DFT results

According to r²SCAN, Li5ScCl8 (Cmmm) has a formation energy of -2.17 eV per atom.